DFT results

LiBaP (P-6m2) by derived from G0W0 with the Wannier-Mott model (from r2SCAN) -> calculated absolute deviation of the optical gap from 3.1 eV 1.61 eV
RbKSe (F-43m) by derived from G0W0 with the Bethe-Salpeter equation (from r2SCAN) -> calculated absolute deviation of the optical gap from 3.1 eV 0.20 eV
Ba2NH (R-3m) by derived from G0W0 with the Bethe-Salpeter equation (from r2SCAN) -> calculated absolute deviation of the optical gap from 3.1 eV 1.49 eV
Li2SrH4 (Cmmm) by derived from G0W0 with the Bethe-Salpeter equation (from r2SCAN) -> calculated absolute deviation of the optical gap from 3.1 eV 0.44 eV
KLi2P (Pmmn) by derived from G0W0 with the Wannier-Mott model (from r2SCAN) -> calculated absolute deviation of the optical gap from 3.1 eV 1.00 eV
Cs2CaH4 (I4/mmm) by derived from G0W0 with the Bethe-Salpeter equation (from r2SCAN) -> calculated absolute deviation of the optical gap from 3.1 eV 1.66 eV
CsNaSe (P4/nmm) by derived from G0W0 with the Bethe-Salpeter equation (from r2SCAN) -> calculated absolute deviation of the optical gap from 3.1 eV 0.64 eV
CsH (Cmcm) by derived from G0W0 with the Bethe-Salpeter equation (from r2SCAN) -> calculated absolute deviation of the optical gap from 3.1 eV 1.04 eV
RbMgP (P4/nmm) by derived from G0W0 with the Bethe-Salpeter equation (from r2SCAN) -> calculated absolute deviation of the optical gap from 3.1 eV 0.46 eV
Ti2N2BrCl (Pc) by derived from G0W0 with the Bethe-Salpeter equation (from r2SCAN) -> calculated absolute deviation of the optical gap from 3.1 eV 0.11 eV